Calculated properties

V6Ga2C in I4/mmm
functional: SevenNet-l3i5 (machine-learned potential)
remark: doubtful: it relaxed to a cell whose proportions differ from the given one's by over 8%
atomic volume: 13.0 Å3/atom

BaSr2Cd6N6 in P-31m
functional: N12
computed Eg: 0.00 eV

TiPdZnAl in F-43m, no. 216, neutral Al vacancy, 32-atom cell
functional: r2SCAN meta-GGA
average nearest-neighbor outward relaxation at the defect site: -0.381 angstrom
maximum change in position of a host atom: 0.734 angstrom

Zr3Nb2Ge3 in P6_3/mcm, no. 193, substitutional Sn impurity at the Ge site, 1 in 12
functional: r2SCAN meta-GGA
electronic density of states near the Fermi level (within about 0.4 eV): 0.548 states/eV per atom

orthorhombic LaYO3 in Pnma, Lu substituting for Y, 1 in 8
functional: r2SCAN+rVV10
substitutional energy: -0.09 eV

Sc4TiN4 in I4/m, no. 87, substitutional W impurity at the Sc site, 1 in 16
functional: HSE06 hybrid DFT
electronic density of states near the Fermi level (within about 0.4 eV): 0.336 states/eV per atom

FeNi5 in Cmmm
functional: MEAM (force field)
atomic volume: 11.1 Å3/atom

beta-Sr2SiO4, substitutional Ba impurity at the Sr site (8-fold site), 1 in 8
functional: SevenNet-l3i5 (machine-learned potential)
substitutional energy: 0.48 eV